Simulation summary

Cd2 Mg1 S3 in P63mc, P = 1.5 GPa
functional: HSE06@PBE
calculated lowest direct band-gap energy E_dir: 2.636 eV

Ag4ClI3 in P3m1, -1% uniaxial strain along [11-20]
functional: PBE0@PBE
calculated band gap E_g: 2.8 eV

ordered ZrS1.5Se0.5, isolated sheet
functional: r2SCAN+rVV10
calculated lowest direct band-gap energy E_dir: 1.271 eV

β-tridymite silicon(IV) oxide in P63/mmc, under uniaxial strain of -1.2% in the [11-20] direction
functional: GGA-PBEsol
electron effective mass m*: 0.58 mₑ
lab value: SiO2 (amorphous): electron mass 0.5 m_e (film, tunnelling effective mass, thermally grown thin oxide, Fowler-Nordheim tunnelling)

Al1 Co1 Ru1 Ta1 in P4mm, -0.75% biaxial strain parallel to (001)
functional: GGA-PBEsol
V/N: 13 Å³/atom

ordered SnS1.25Se0.5Te0.25 in Cm
functional: GGA-PBE
V/N: 27 Å³/atom

ScInN2 in P3m1
functional: GGA-PBEsol
C33: 157.7 GPa
C44: 48.63 GPa

H4MnO2BrCl in Cm, +1.5% uniaxial strain along [010]
functional: r²SCAN
net spin moment: 0.6 Bohr magnetons per atom

Ge5 Pb1 Si4 in I-4m2
functional: SevenNet-0 (machine-learned potential)
remark: without LO-TO splitting
ω_max(Γ): 343 1/cm

ordered SnS1.5Se0.5, isolated sheet
functional: GGA-PBEsol
calculated lowest direct band-gap energy E_dir: 0.347 eV

As1 In4 N3 in Amm2, +2% biaxial strain parallel to (010), zero out-of-plane strain
functional: GGA-PBE
DOS near E_F (about ±0.2 eV): 0.128 states/eV per atom
elastic strain energy: 8.736 meV atom⁻¹
mean in-plane stress σ_∥ (positive = tensile): 3.666 GPa

Li3Cu in Pm-3m
functional: GGA-PBEsol
frequency of the lowest Γ-point optical mode (negative values denote imaginary frequencies): 193.1 1/cm

Ga2 In1 N4 Y1 in Pmmm, in the unit cell of YInAl2N4
functional: GGA-PBEsol
nearest-neighbor distance averaged over all atoms: 2.223 angstrom
⟨d_NN⟩ (Ga site, 6-fold coordination): 2.244 angstrom

TaW3GeSi7 in Cm, +1.5% uniaxial strain along [010]
functional: r²SCAN
maximum distance from Si to its first-shell neighbors: 2.699 angstrom
average transverse strain: -0.379 %

TiRuCoNi in F-43m
functional: PET-OMat-S (machine-learned potential)
C11: 177.4 GPa
C12: 185.8 GPa
C44: 102.6 GPa

InAlO3 in C2/m, +4.5% uniaxial strain along [001], other dimensions held
functional: MACE-MPA-0+D3(BJ) (machine-learned potential)
elastic strain energy: 19.75 meV atom⁻¹
stress along the uniaxial loading direction (positive for tension): 11.49 GPa